Simulation summary

- SrZr0.25Sn0.75O3/Sr0.5Pb0.5Zr0.5Ti0.5O3 on Sr0.5Pb0.5Zr0.5Ti0.5O3(001): a dielectric-dependent hybrid with spin–orbit coupling hole barrier from the first layer into the second -1.572 eV, computed first layer's gap 5.481 eV, computed second layer's gap 3.277 eV